Simulation summary

Q: What does PBE+D3(BJ) give for a neutral P-on-In antisite in zinc-blende InP (F-43m) (32-atom cell, P-rich) (remark: doubtful: it includes the strain energy of another functional's geometry)?
A: The E<sub>form</sub> is 1.8 eV.

Q: What does HSE06 give for a 2D form of Pt<sub>4</sub>Te<sub>3</sub>SSe<sub>4</sub> (remark: doubtful)?
A: The ionisation energy is 5.4 eV.

Q: What does WC give for a neutral monovacancy in Rb (Im-3m, no. 229) (32-atom simulation cell)?
A: The electronic density of states near the Fermi level (within about 0.4 eV) is 0.657 states/eV per atom.

Q: What does mBJ give for Mg2CdZnO4 (P4mm)?
A: The computed maximum gap around the Fermi energy is 2.181 eV and the computed HOMO-LUMO energy gap ΔE<sub>HL</sub> is 2.181 eV.

Q: What does SevenNet-0 (machine-learned potential) give for intermetallic PdNi<sub>6</sub>AgIn<sub>4</sub> (Pmm2, no. 25)?
A: The E<sub>f</sub> is 0.0 eV atom⁻¹.

Q: What does PBEsol give for a substitutional O impurity at the P site (next to 2 Al and 2 Ga) in indium gallium aluminum phosphide InGa<sub>2</sub>AlP<sub>4</sub> (P-4m2, no. 115) (site fraction 1/16)?
A: The a-axis length is 3.899 Å, the unit-cell edge length c is 11.01 Å, the ⟨d⟩ from the doped site to its 4 NNs is 2.175 Å and the relative change in volume per atom is -2.337 %.

Q: What does PBEsol give for a (001)-cut slab of nickel silicide NiSi (≈9-Å-thick layer)?
A: The a-axis length is 4.468 Å, the b-axis lattice constant is 4.468 Å, the average nearest-neighbor distance is 2.308 Å and the thickness excluding van der Waals radii is 7.632 Å.

Q: What does PBEsol give for intermetallic PdNi<sub>4</sub> (C2/m, no. 12)?
A: The net magnetization is 0.6 μB per atom.

Q: What does HSE06@PBE give for a sheet of PbBrI (P3m1) (1 layer) (remark: doubtful)?
A: The ionisation energy is 7.3 eV.

Q: What does LDA give for a sheet of 1T-HfS2 (P-3m1) (3 layers)?
A: The E<sub>vac</sub> − E<sub>CBM</sub> is 5.5 eV.

Task: estimate the PBE result for Mo<sub>2</sub>SiGe (P2<sub>1</sub>, no. 4).
Answer: shortest interatomic distance 2.439 Å

Task: estimate the PBEsol result for a neutral As interstitial in CuPt-ordered Ga2AsSb (R3m) (28-atom cell).
Answer: electronic density of states near the Fermi level (within about 0.4 eV) 0.124 states/eV per atom